Simulation summary

When Na$_4$ZnWN$_4$ (1 0 3) [I222] is calculated with r2SCAN meta-GGA (remark: may be polar), the surface energy γ is 1.01 J/m².

We ran r2SCANh on CaY$_7$Mn$_7$ThO$_{24}$ [P1] and found that its largest site-resolved magnetic moment is 3.32 μB and its saturation magnetic polarisation J$_s$ is 0.70 T.

We ran r2SCAN meta-GGA on TbFeAl$_2$ (0 1 0) [Cmcm] and found that its surface energy γ is 1.20 J/m².

We ran r2SCAN meta-GGA on Sc$_4$W$_4$C$_7$ [R3m] and found that its magnetization M is 0.00 μ_B/atom.

When Ti$_6$O$_2$N [P-31m] is calculated with r2SCAN meta-GGA, the incompressibility is 204 GPa.

We ran HSE06 hybrid DFT on SrCu$_2$O$_4$ [Cmmm] and found that its volume is 14.1 Å³/atom.

When MgTiSnO$_2$(AsO$_4$)$_2$ [P-1] is calculated with HSE06 hybrid DFT, the theoretical band-gap energy is 4.75 eV.

We ran r2SCAN meta-GGA on Sc$_3$InO$_6$ [Pcca] and found that its E$_{form}$ is -3.34 eV per atom.

When Tb₆IrI₁₀ [P-1] is calculated with r2SCAN+rVV10, the CBM effective mass is 3.30 m₀.

We ran r2SCAN meta-GGA on Ca$_4$Zr$_4$N$_7$ [R3m] and found that its magnetization M is 0.00 μ_B/atom.

We ran HSE06 hybrid DFT on cubic Cu$_2$Se and found that its theoretical band-gap energy is 0.00 eV. Experimentally, it has a band gap of 1.2 eV (fluorite, 300 K, direct, uncertain).

When KY4Th3As6Te2 [P63/mmc] is calculated with r2SCAN meta-GGA, the calculated density is 6.65 g/cm³, the ΔE vs. competing phases is 26 meV/atom, the crystal binding energy relative to isolated atoms is 5.24 eV per atom and the density of states at the Fermi energy is 0.33 per eV per atom.

We ran r2SCAN meta-GGA on LiAg3Te2 [P21/c] and found that its magnetization M is 0.00 μ_B/atom.

When OsAsP [P212121] is calculated with r2SCAN meta-GGA, the volume is 15.9 Å³/atom.

We ran HSE06 hybrid DFT on CsRbTlAlS₄ [#15] and found that its theoretical band-gap energy is 2.55 eV.

When Pb2UO5 [P21/c] is calculated with HSE06+D3, the theoretical minimum direct band gap is 3.13 eV, the theoretical band gap with SOC is 2.93 eV, the calculated density is 9.39 g/cm³ and the ΔE vs. competing phases is 14 meV/atom.

We ran r2SCAN meta-GGA on Re5Al8 [I4/mmm] and found that its incompressibility is 199 GPa.

We ran HSEsol on Li$_{10}$Mg$_4$MoN$_8$ [I-4m2] and found that its theoretical band-gap energy is 3.04 eV.

We ran derived from the study of a defect (r2SCAN, against HSE06's band edges), and from the study of self-trapping (r2SCAN, with the carrier's self-interaction removed) on Bi3NbO7 [C2221] and found that its ΔE for replacing h⁺ with H⁺ is -1.02 eV.

We ran r2SCAN+rVV10 on ordered W$_{0.5}$Mo$_{0.5}$O$_3$ (1 0 2) [P2$_1$] and found that its semilocal IP is 9.01 eV and its semilocal electron affinity χ = E$_{vac}$ − E$_C$ is 6.76 eV.

We ran r2SCAN+rVV10 on NaLi$_3$Mg$_4$Sb$_4$ [P-43m] and found that its incompressibility is 40 GPa.

We ran r2SCAN+rVV10 on MnVW$_4$Se$_{12}$ (11-23) [P-6] (remark: may be polar) and found that its surface energy γ is 0.99 J/m².

We ran r2SCAN meta-GGA on the (10-12) surface of La3CuSiS7 [P63] and found that its surface energy γ is 0.74 J/m².

When Cu(NO$_3$)$_2$ (1 -1 0) [P-1] is calculated with r2SCAN+U+rVV10, the surface energy γ is 0.14 J/m².